- Rh$_4$Ni$_5$ in I4/mmm: PET-OMat-S (machine-learned potential) B$_0$ 203 GPa